Computed values

RPBE on rescaled PBEsol geometries run on cobalt [P63/mmc, hexagonal], step along the [-12-10] direction, of the type produced by an offcut toward (0001), on the (10-11)-oriented surface, monolayer-high step on the unreconstructed (30-34) vicinal surface, 14.5 Å wide terraces with closely spaced top two planes, PBEsol minimum-energy edge termination with 7-fold coordinated Co as its least coordinated atom (remark: the same calculation in r2SCAN+rVV10 missed its lab check; depends on the convention for the terraces' area, here their perpendicular projection) finished: step formation energy E_step per unit cell along the step = 198 meV, step formation energy β per unit length = 78.6 meV/Å
r²SCAN+rVV10 on rescaled PBEsol geometries run on MoSi2, step along [1-10] on the (110) surface, C11b structure, unreconstructed, one layer high, from the vicinal (3 3 -2) surface with terraces 11.7 Å wide, second lowest-energy edge termination in PBEsol at midway chemical potentials, whose least coordinated atom is Si with 5 neighbours, stoichiometric (remark: this method missed its lab check) finished: step formation energy E_step per unit cell along the step = 699 meV, step formation energy β per unit length = 154.5 meV/Å
RPBE on rescaled PBEsol geometries run on titanium nitride [Fm-3m, cubic], triangular-microfaceted close-packed step (B step) between Ti-terminated (111) terraces, (332) vicinal, 13.8 Å terraces, step height 1 layer, no reconstruction, 2nd-lowest-energy edge termination (PBEsol, midpoint μ), min. CN = 2 at Ti, N deficit 0.33 atoms/period vs bulk + terraces (remark: the same calculation in r2SCAN+rVV10 missed its lab check; the unreconstructed terrace may be unstable against steps) finished: E_step per period (μ halfway between the pure-element limits) = 649 meV, step energy per unit length at chemical potentials midway between the pure-element limits = 214.3 meV/Å, step energy per repeat unit under Ti-rich conditions (Δμ_Ti = 0 relative to elemental Ti) = 137 meV, step energy per repeat unit under N-rich conditions (Δμ_N = 0 relative to elemental N) = 1160 meV